| Formula | Space group | System | Method | Calculated band gap [eV] |
|---|---|---|---|---|
| orthorhombic CrN2Sc | Fmmm | - | DFT-HSE06 | 2.33 |
| tetragonal Al6MoTi | P4/mmm | - | DFT-r2SCAN | 0.00 |
| rhombohedral In2P2Sr | R-3m | - | DFT-HSE06 | 0.85 |
| orthorhombic FeMoO5P | Pnma | - | r2SCAN+U | 2.95 |
| trigonal LiNOSi | P3m1 | - | DFT-HSE06 | 5.99 |
| monoclinic P2Se6SnSr | Pc | - | DFT-HSE06 | 2.22 |
| KFeAlH6 | F-43m | no spin | DFT-PBE | 0.00 |
| tetragonal ordered In0.5Al0.5Te | I4/mcm | - | DFT-HSE06 | 0.20 |
| monoclinic AgAl2ITe3 | Cm | - | DFT-HSE06 | 2.05 |
| orthorhombic AuCsNi2Se4 | Cmmm | - | r2SCAN+rVV10 | 0.14 |
| Pt3Br2Cl4 | Immm | - | DFT-HSE06 | 1.93 |
| Pb3(CO3)2F2 | C2 | - | DFT-HSE06 | 5.16 |